dried amorphous SiO2, with strained, exposed Si and 1.4 free OH per nm², surface Si atom (bonded to 3 O, and to Cl of the adsorbate; 1.5 Å below the adsorbate-free surface's top heavy atom) beside reacted HfCl4 (split into Cl3Hf (on O) and Cl (on Si)), coverage 0.69 per nm² by r2SCAN ΔSCF on r2SCAN+rVV10 geometries (remark: its lab check passed, but had no case like this; one small patch, and a learned potential made the glass; the surface is metastable, as it has a lower form; other products may be lower) => Si 2p3/2 BE (vs. E_vac of the adsorbate-free surface, one-point calibration to experiment) 109.17 eV, ΔEB(Si 2p3/2) relative to the substrate line 0.36 eV, Si 2p3/2 BE shift from the substrate line (initial-state part only) 0.48 eV, final-state component of the Si 2p3/2 CLS (referenced to the substrate line) -0.12 eV
gas-phase reaction [InMe2(NEt2)]2 → 2 InMe2(NEt2) by a collision-limit estimate on PBE0-D3(BJ) (remark: not checked against measurements) => maximum possible log10 k∞ at 200 °C, k∞ in s⁻¹ -0.9, maximum possible log10 k∞ at 300 °C, k∞ in s⁻¹ 2.7, maximum possible log10 k∞ at 400 °C, k∞ in s⁻¹ 5.2
amorphous In-Zn oxide (In:Zn = 1:1), Zn atom (bonded to 4 O; 3.84 Å from the defect) at interstitial H (charge -1; as H on metal; nearest metals Zn at 1.7 Å, In at 1.8 Å, In at 3.1 Å, Zn at 3.1 Å and In at 3.3 Å) by DFT-r2SCAN (remark: such values missed their lab check; a learned potential made the glass; usually not the lowest form at this charge; includes a lasting rearrangement of the glass) => ⁶⁷Zn C_Q 25.1 MHz, EFG asymmetry parameter η 0.77
gallium arsenide GaAs, vacancy on the arsenic sublattice, charge +2, spin 1/2, about C3v symmetry, nucleus: As with 4 Ga at 2.45 to 2.46 Å, 6.03 Å from the atom with the most spin, mean of 6 alike by DD-PBE0 on HSE06 geometries (remark: this charge is never the stable one) => Voronoi spin population of the atom 0.004 electrons
the gas-phase dissociative electron attachment e⁻ + ZnMe(OH) → Zn(OH)⁻ + CH3 by ωB97M-V//ωB97X-D3(BJ) (remark: not checked against measurements) => 0 K thermochemical limit for the reaction 1.70 eV
amorphous phase of InGaZnO4 (3 K/ps quench), O atom (bonded to 1 Ga and 2 Zn at 1.83 to 2.02 Å), quenched sample no. 7, free of defects by DFT-r2SCAN (remark: such values missed their lab check; a learned potential made the glass) => ¹⁷O quadrupole coupling constant (C_Q) 3.65 MHz, EFG asymmetry parameter η 0.05
aqueous cleavage of the Si-N bond of Si(SiH3)(NH2)2-NHSiH3 (a cluster model of silicon-rich nitride) by water, extra explicit H2O: 3, medium: pure water, mechanism: associative by r2SCAN-D4/SMD//B3LYP-D4 (remark: this method missed its lab check; in ωB97M-V/SMD it lies below a neighboring minimum, so is no barrier from that side) => G(TS3, H transfer) − G(isolated reactants) at 25 °C 11.4 kJ mol⁻¹
(10-10) 180° domain wall in wurtzite Ga0.500Sc0.500N, zigzag IDB* wall, 1 random configuration, cell size 216 sites by PBEsol on r2SCAN+rVV10 geometries (remark: not checked against measurements) => γDW 158 mJ/m², mean energy barrier for one-step propagation of a planar domain wall 152 mJ/m²